Simulation summary

## reaction RuCp2* + O* → Ru(cyclo[CCHCHCHCH])(Cp)* + OH* on Ru(10-11)
harmonic transition-state theory on optB88-vdW//rev-vdW-DF2 results
remark: the same calculation in rev-vdW-DF2 missed its lab check on barriers
log10 of the forward rate constant in s⁻¹ (200 °C, per site at unit coverages): 2.4
log10 of the forward rate constant in s⁻¹ (300 °C, per site at unit coverages): 4.2
log10 of the forward rate constant in s⁻¹ (400 °C, per site at unit coverages): 5.5
log10 of the backward rate constant in s⁻¹ (300 °C, per site at unit coverages): -16.7

## silanol-terminated SiO2(101) in the α-cristobalite structure, αOH = 4.9 OH/nm² (single silanols only), reaction Hf-O-H* + Hf(NMe2)4 → Hf-O-Hf(NMe2)3* + HNMe2 (next cycle's ligand exchange; following O-H* + HfCl4 → O-HfCl3* + HCl and then O-HfCl3* + H2O → O-HfCl2(OH)* + HCl and then O-HfCl2(OH)* + H2O → O-HfCl(OH)2* + HCl and then O-HfCl(OH)2* + H2O → O-Hf(OH)3* + HCl; the grafted Hf is bonded to one O and one OH of the surface), 1.63 nm² cell
HSE06-D3(BJ)//r2SCAN+rVV10 results
remark: not checked against measurements; other bonds change too
reaction energy (from the separated reactants to the separated products): -1.54 eV
reaction energy (from the separated reactants to the adsorbed products, before desorption): -2.86 eV
desorption energy of the gaseous product: 1.32 eV

## Mg2Cu3Si in P63/mmc
LAK results
remark: not checked against measurements
ballistic conductance per area (across the (0001) plane): 0.654 ×10¹⁵ S/m²
ballistic conductance per area (across the (10-10) plane): 0.397 ×10¹⁵ S/m²
ballistic conductance per area (across the (11-20) plane): 0.415 ×10¹⁵ S/m²
ballistic conductance per area (across the (10-11) plane): 0.484 ×10¹⁵ S/m²
ballistic conductance per area (mean over all planes): 0.512 ×10¹⁵ S/m²

## Si2CN4 in Aea2, substitutional Ti on the Si site (TiSi)
r2SCAN results
remark: this charge state isn't settled
distance from the Ti atom to its nearest neighbour, N (charge -2): 2.03 Å
displacement of the Ti atom from the lattice site (charge -2): 0.38 Å

## BF3⁻ formation from gaseous BF3(OH2) by electron-induced dipolar dissociation with loss of H2O⁺
PBE0-D3(BJ)//ωB97X-D3(BJ) results
remark: not checked against measurements
thermochemical threshold energy at 0 K: 13.16 eV

## amorphous InGaZnO4, O atom (bonded to 3 In and 1 Zn; 3.52 Å from the defect) at interstitial H (charge -1; as H on metal; nearest metals In at 1.8 Å, In at 2.0 Å, Ga at 3.0 Å, Ga at 3.0 Å and In at 3.1 Å)
LAK on r2SCAN geometries results
remark: such values missed their lab check; a learned potential made the glass; usually not the lowest form at this charge; includes a lasting rearrangement of the glass
quadrupole coupling C_Q of ¹⁷O: 1.57 MHz

## β-Si3N4(0001) (NH2: 6.0 nm⁻², NH: 6.0 nm⁻²), band of the Si-N stretch of NH2 bonded to Si (mixed with the motion of the slab's own bonds; one mode per cell) at the reacting site after the step N-H* + SiMe3(NMe2) → N-SiMe2(NMe2)* + CH4, 1.5 nm² cell
r2SCAN+rVV10 results
remark: such values missed their lab check in r2SCAN+rVV10; the product may have lower forms
harmonic wavenumber: 858 cm-1

## Ta at the coincidence interface of Ru(0001) with Al-terminated α-Al2O3(0001), one solute atom per 0.76 nm², matched at 3:1 surface cells, rotated by 30°, Al2O3 strained by -1.6% and -1.6%
RPBE results
remark: not checked against measurements; an idealized interface, with no sites tried inside the Al2O3; the cell's two interfaces act on each other across the thin layer; a lower structure may exist; a lower, rearranged form isn't counted
segregation energy from a substitutional site in bulk Ru (negative if bound) (most stable site): -0.38 eV